compound, symmetry, case, functional, remark, result
Sr6Ag3AlSn2, C2, -, SevenNet-0 (machine-learned potential), -, volume 34.4 Å³ per atom
La2Al3Ge, "Pmm2, #25", -, PBEsol+D3(BJ), doubtful, density of states within about 0.2 eV of the Fermi level 0.395 states/eV per atom
ordered Lu2Se2.5S0.5, "P-1, #2", -, r2SCAN meta-GGA, -, transverse speed of sound in a polycrystal 2.230 km/s; elastic Debye temperature 247.3 K
Cu7P, "Fm-3m, #225", -, GFN1-xTB (tight binding), without LO-TO splitting, top optical phonon 178 cm⁻¹
AgCNS, R3m, -, DFT (PBEsol), -, static permittivity 5.7
YCu3Ge, "P4mm, #99", -, PET-MAD-S 1.6 (machine-learned potential), -, lowest optical phonon at the zone centre (negative if imaginary) 82.46 cm⁻¹
MoRuNi2, "I-4m2, #119", -, BEEF-vdW, -, volume 12.9 Å³ per atom
YNiHgSi2, "I-4m2, #119", -, optB86b-vdW, -, volume 17.3 Å³ per atom
TaIrPtNi, "I-4m2, #119", -, HSE06 hybrid DFT, without LO-TO splitting, top optical phonon 216 cm⁻¹
Hf3ZrCN3, "Pmm2, #25", -, PET-OMAD-S (machine-learned potential), without LO-TO splitting, top optical phonon 625 cm⁻¹
ordered Mg0.25Cd0.75S, "R3m, #160", "biaxial ε_∥ = -4.5%, (10-10) plane", HISS, -, volume 23.3 Å³ per atom
Nb2PbC, "P6_3/mmc, #194", using the Nb2GaC cell parameters, HSE06 hybrid DFT, -, theoretical band gap 0.00 eV
ordered Si0.25Ge0.75, "Cmcm, #63", -, HSE06 hybrid DFT, -, theoretical smallest direct gap 0.934 eV
BaAg2S2, P-3m1, -, DFT-LDA, -, energy of formation -0.96 eV per atom
Sn2PtS3Se3, "Cm, #8", "biaxial ε_∥ = +1%, (001) plane", r2SCAN+rVV10, -, lowest optical phonon at the zone centre (negative if imaginary) 55.45 cm⁻¹
Zr2MoPt, "Fm-3m, #225", -, SevenNet-l3i5 (machine-learned potential), -, lowest optical phonon at the zone centre (negative if imaginary) 76.14 cm⁻¹